{"formula": "CAsF₅N₂OTe₂", "sg": "P2₁/c", "xc": "SevenNet-0+D3(BJ) (machine-learned potential)", "remark": "doubtful: it relaxed to a cell whose proportions differ from the given one's by over 8%", "shear modulus (Hill average) [GPa]": 8.76, "Young's modulus (Hill average) [GPa]": 21.82, "Poisson's ratio (Hill average)": 0.245}
{"formula": "VBr₃", "sg": "C2/m", "xc": "DFT (LDA)", "volume [Å³ per atom]": 24.9}